| formula | space group | system | theory | remark | result |
|---|---|---|---|---|---|
| YHfNi2Al4 | Amm2 | (010) surface, 8.1 Å film | r2SCAN | - | γ_surf 1.9 J m⁻² |
| cubic Ni₂ScZr | Fm-3m | neutral Sc_Ni center, supercell size: 32 atoms | PBEsol | - | electronic density of states near the Fermi level (within about 0.4 eV) 0.995 states/eV per atom |
| tetragonal CrCu₈ (110) | I4/mmm | film 10.8 angstroms in thickness | r2SCAN | - | work function φ 4.5 eV |
| tetragonal Ag₈Cr | I4/mmm | - | PET-OMat-S (machine-learned potential) | without LO-TO splitting | ω_max(Γ) 166 cm^-1 |
| BaAg2SnS2Se2 | C2 | (100) surface, 8.2 Å film | mBEEF | - | EA 4.0 eV |
| rhombohedral F₆MgMn₂ (10-11) | R-3 | film 9.2 angstroms in thickness | r2SCAN+rVV10 | - | EA 2.9 eV |
| tetragonal AlSnTi₂ | P4/mmm | neutral Cᵢ center, 32 atoms per supercell, pure elements as reference | r2SCAN-L | doubtful: it includes the strain energy of another functional's geometry | E_form -0.5 eV |
| hexagonal magnesium boron nitride (Mg₃BN₃) | P6₃/m | (0001) face, film 11.2 angstroms in thickness | WC | doubtful: it includes the strain energy of another functional's geometry | γ_surf 0.7 J m⁻² |
| clinopyroxene FeGe₂NaO₆ (001) | - | film 5.3 angstroms in thickness | r2SCAN+rVV10 | not the ground state | net spin moment 0.5 μB per atom |
| trigonal Al₈Cu₂MoNb | P312 | neutral Mo_Cu center (next to 9 Al and 3 Mo), supercell size: 36 atoms | rVV10 | - | electronic density of states near the Fermi level (within about 0.4 eV) 0.539 states/eV per atom |
| monoclinic B₂IrNi₃ (001) | C2/m | film 12.0 angstroms in thickness | r2SCAN+rVV10 | - | work function φ 4.7 eV |
| Cs2ZnSnTe4 | I-42m | Pb substituting for Sn, 1 in 4 | r2SCAN+SOC | doubtful: it includes the strain energy of another functional's geometry | substitution energy 0.6 eV |